When the (010) CsNa₂H₃ surface [Immm, orthorhombic] (9.5 Å slab) is calculated with LDA (remark: doubtful: it includes the strain energy of another functional's geometry), the surface energy is 0.4 J m-2.
We ran PBEsol on the (100) Ag₂AlBO₄ surface [I-4, tetragonal] (7.2 Å slab) and found that its surface energy is 1.4 J m-2.
When the (10-10) D019 Fe₃Ga surface (13.2 Å slab) is calculated with PBEsol, the surface energy is 2.0 J m-2.
When the (110) LaIr₂Al₃ surface [Cmcm, orthorhombic] (6.2 Å slab) is calculated with N12 (remark: doubtful: it includes the strain energy of another functional's geometry), the surface energy is 1.8 J m-2.
When the (100) BaAg₂InSe₄ surface [I-42m, tetragonal] (7.2 Å slab) is calculated with r²SCAN, the surface energy is 0.4 J m-2.
When the (100) Ba₄AsBr₅ surface [Immm, orthorhombic] (4.9 Å slab) is calculated with PBEsol, the surface energy is 0.3 J m-2.
We ran PBEsol on the (10-10) ordered Hf₀.₅Ti₀.₅N surface [P-3m1, trigonal] (3.6 Å slab) and found that its surface energy is 3.0 J m-2.
We ran PBEsol on the (001) KGeTe₃ surface [P-1, triclinic] (6.5 Å slab) and found that its surface energy is 0.2 J m-2.
When the (11-20) Ir₃Pt surface [R-3m, rhombohedral] (5.5 Å slab) is calculated with PET-MAD-S 1.6 (machine-learned potential), the surface energy is 2.8 J m-2.
We ran r²SCAN on the (101) surface of HfO2 [P42/nmc] (14.6 Å film) and found that its surface energy is 1.3 J m-2.
When the (11-20) Ta₂W surface [P-3m1, trigonal] (9.1 Å slab) is calculated with TM (remark: doubtful: it includes the strain energy of another functional's geometry), the surface energy is 3.1 J m-2.
When the (100) IrIn₂ surface [I4/mcm, tetragonal] (12.8 Å slab) is calculated with GAM (remark: doubtful: it includes the strain energy of another functional's geometry), the surface energy is 1.1 J m-2.
We ran SevenNet-0 (machine-learned potential) on the (110) surface of Ti3Pt5 [P4/mmm] (7.0 Å film) and found that its surface energy is 1.1 J m-2.
When the (010) Ca₆O₅F surface [C2/m, monoclinic] (10.1 Å slab) is calculated with r²SCAN, the surface energy is 1.3 J m-2.
We ran HSEsol on the (100) Ga₅N₂P₃ surface [Imm2, orthorhombic] (5.4 Å slab) (remark: doubtful: it includes the strain energy of another functional's geometry) and found that its surface energy is 1.0 J m-2.
We ran SevenNet-0 (machine-learned potential) on the (10-10) PdNi₅ surface [P-3m1, trigonal] (8.8 Å slab) and found that its surface energy is 1.6 J m-2.
When the (110) surface of Sr2AuBi [Fm-3m] (5.6 Å film) is calculated with r²SCAN, the surface energy is 0.5 J m-2.
We ran r²SCAN on the (110) RhPt₂Ni₂Al₅ surface [P4/mmm, tetragonal] (8.3 Å slab) and found that its surface energy is 1.5 J m-2.
When the (10-10) Nb₁₀Ge₇ surface [P-31m, trigonal] (13.4 Å slab) is calculated with PBEsol, the surface energy is 2.1 J m-2.
When the (001) YAuSi surface [Pnma, orthorhombic] (11.6 Å slab) is calculated with SevenNet-0 (machine-learned potential), the surface energy is 1.2 J m-2.
We ran PET-OMat-S (machine-learned potential) on the (010) cementite-type Cr₃C surface (9.9 Å slab) and found that its surface energy is 3.2 J m-2.
We ran HSE06 on the (11-20) YGaSe₂ surface [R-3m, rhombohedral] (10.1 Å slab) and found that its surface energy is 0.7 J m-2.
When the (110) surface of MnFe4Ni5 [P4/m] (11.7 Å film) is calculated with r²SCAN, the surface energy is 2.6 J m-2.
We ran r²SCAN on the (111) Fe₂Rh₆B surface [Fm-3m, cubic] (4.5 Å slab) and found that its surface energy is 2.2 J m-2.